Computed values

1. dysprosium oxide (Dy2O3) (space group Ia-3, no. 206), Dy-site Fe, 8a site, CN = 6 (O), d_avg = 2.28 Å: r2SCAN with HSE06 band edges (remark: a charge may not be stable; this method missed its lab check) lower end of the stable charge-state range -2 e
2. zincblende indium arsenide, In-site Ni, charge state 0, 3 unpaired spins: r2SCAN + T-matrix and Boltzmann transport (remark: this method missed its lab check; leaves out scattering by the defect's spin or reorientation; the change in the bonds probably reaches beyond the atoms calculated; the host's gap nearly or wholly closes in this functional) kL (300 K, defect conc. 1e17 cm⁻³) 24.2 W m⁻¹ K⁻¹, phonon thermal conductivity at 300 K and a defect density of 1 × 10¹⁸ cm⁻³ 24.0 W m⁻¹ K⁻¹, lattice thermal conductivity κl (300 K, 1e19 defects/cm³) 22.9 W m⁻¹ K⁻¹, lattice thermal conductivity at 300 K for a defect concentration of 1 × 10²⁰ cm⁻³ 17.0 W m⁻¹ K⁻¹, κL at 300 K with 1 × 10²¹ defects/cm³ 7.94 W m⁻¹ K⁻¹
3. oxidative attack of CH3C(O)OOH on the Si–H bond of the SiGe model cluster SiH(GeH3)(OH)-H in aqueous solution, with 3 extra water molecules treated explicitly, 1 mol L⁻¹ etchant, oxidation via a multistep mechanism: r2SCAN-D4/SMD//B3LYP-D4 (remark: this method missed its lab check; the change with temperature is unreliable) common logarithm of the transition-state theory (TST) rate per bond per second in 1 molar etchant at 80 °C 3.1
4. free-standing (112) slab of tetragonal (P42/nmc) HfO2 with 8 cation layers, Miller indices referred to a 3.6 × 3.6 × 5.2 Å cell, 1 H2O adsorbed per 36 Å² surface cell on each side: r2SCAN+rVV10 (remark: the same calculation in HSE06 missed its lab check; it may have no barrier to the lower form; sensitive to the arrangement of H; only metastable; the k-mesh can miss a band edge) ionization energy (IE) from the bulk VBM to the mean vacuum level of the two faces 7.83 eV
5. [Ba(OH)(H2O)7]⁺(aq), dodecahedral ligand environment, total spin 0: ωB97M-V/SMD//B3LYP-D4 with 12 explicit outer waters net intrinsic atomic orbital charge of the outer-sphere water molecules 0.32 e
6. CO-for-S substitution in a free-standing octahedral (1T) SnS2 monolayer: HSE06 (remark: a lower bound, as the guest's own compounds aren't counted; not checked against measurements) zero-charge formation energy under tin-rich conditions, with carbon from graphite and oxygen from O2 gas 0.32 eV, zero-charge formation energy under sulfur-rich conditions, with carbon from graphite and oxygen from O2 gas 1.00 eV
7. amorphous SiCN:H with a hydrogen content of 21 at.% (simulation cell Si46N32C26H28), reaction Si-H + HBr → Si-Br + H2 of one molecule with one Si-H bond, at one Si–H bond of length 1.49 Å chosen for a low saddle-point energy, with nearest neighbours 1 H and 3 C for the attacked atom and 1 Si for the leaving atom: r2SCAN on r2SCAN+rVV10 geometries (remark: not checked against measurements; the glass is a bond-switching model; this glass's gap and easiest reactions may be those of defects) pre-reaction complex (PRC) formation energy from the free gas molecule and the empty glass host 0.19 eV
8. amorphous oxide with a metal composition of In:Ga:Zn = 10:1:1, H atom (neighbours In at 1.89 Å (which has 4 O), In at 2.02 Å (5 O); nearest O at 2.63 and 2.65 Å; H at 2.17 Å) at two interstitial H from a split H2 (charge 0; as one H on metal and a hydroxyl; the metals nearest to either H are In at 1.9 Å, In at 2.0 Å, In at 2.5 Å, In at 2.6 Å and In at 2.7 Å): HSE06 on r2SCAN geometries (remark: such values missed their lab check, which had only other elements; a learned potential made the glass) C_Q(²H) 0.057 MHz, electric-field-gradient (EFG) asymmetry η 0.13
9. amorphous InGaZnO4 slab bearing 6.9 OH per square nanometer of surface, band of the symmetric N-C stretch of CH2 bonded to C and N (mixed with the C-C stretch of CH3 bonded to C; rock of CH3 bonded to C; the higher in wavenumber of 2 such; one mode per cell) at the reacting site before the step O-SiH2(NEt2)* + H2O → O-SiH2(OH)* + HNEt2 (earlier: SiH2(NEt2)2 binds at O-H and loses NEt2 as HNEt2), cell covering 1.2 square nanometres: r2SCAN+rVV10 (remark: such values missed their lab check in r2SCAN+rVV10; one small patch, and a learned potential made the glass) harmonic frequency 1039 cm^-1
10. zinc-blende GaAs (space group F-43m), As on Ga's site next to interstitial H, charge 0, spin 1/2, about C3v symmetry, nucleus: H with 1 As at 1.56 Å, part of the defect, 2.83 Å from the atom with the most spin: DD-PBE0 on HSE06 geometries (remark: this charge is never the stable one) isotropic ¹H HFCC a_iso -1.14 MHz, ¹H dipolar hyperfine coupling T (A∥ = a_iso + 2T) 0.62 MHz, atomic spin population (Voronoi partitioning) 0.008 electrons
11. Ga-Zn-O in the amorphous phase (Ga:Zn at. ratio 5:1), O atom (bonded to 3 Ga at 1.80 to 2.13 Å), pristine, quenched model 8: LAK on r2SCAN geometries (remark: such values missed their lab check; a learned potential made the glass) ¹⁷O QCC (C_Q) 5.00 MHz
12. titanium dioxide (TiO2) (space group I41/amd, no. 141), anatase, [001] tension, other stress components zero: RPBE tensile Cauchy stress σ at a strain of 15% 12.3 GPa
13. α-quartz SiO2 (space group P3221), Zr on Si's site next to interstitial Li, net spin 1 μB at charge 0 and 0 μB at charge -1: r2SCAN (remark: this method missed its lab check) acceptor ionization energy (-1/0) 5.44 eV, (-1/0) acceptor level below the conduction band 1.17 eV
14. complex of one nitrogen vacancy and 2 fluorine atoms near the interface of Al2O3 on Al0.25Ga0.75N(0001), 1.5 Å from the Al2O3/Ga-face Al0.25Ga0.75N(0001) interface (interface 1), on the Al0.25Ga0.75N side: HISS (remark: one site in one model; includes a wider rearrangement of the stack; not checked against measurements) passivation energy gain relative to 2 free F atoms (positive = bound), for charge 0 both with and without the added atoms 9.49 eV
15. Si vacancy near the Si4O5N2/Si(001) interface, 7.7 Å into the Si from interface 1, at a site bonded to 4 Si: HSE06 (remark: one site in one model; this method missed its lab check; includes rebonding) vertical charge transition level above the Si VBM (charge -1 → -2) 1.20 eV, relaxation energy after the vertical transition from charge -1 to -2 0.16 eV, vertical charge transition level above the Si VBM (charge -2 → -1) 0.77 eV, relaxation energy after the vertical transition from charge -2 to -1 0.27 eV, mass-weighted displacement ΔQ between charge states -1 and -2 4.4 amu^½ Å
16. MoB (space group I41/amd): HSE06 (remark: not checked against measurements) ballistic-limit conductance per cross-sectional area, current crossing the (001) plane 0.576 ×10¹⁵ S/m², ballistic-limit conductance per cross-sectional area, current crossing the (100) plane 0.771 ×10¹⁵ S/m², ballistic-limit conductance per cross-sectional area, current crossing the (110) plane 0.755 ×10¹⁵ S/m², ballistic-limit conductance per cross-sectional area, current crossing the (101) plane 0.768 ×10¹⁵ S/m², ballistic-limit conductance per cross-sectional area, current crossing the (111) plane 0.752 ×10¹⁵ S/m², ballistic conductance per area, mean over all planes 0.712 ×10¹⁵ S/m²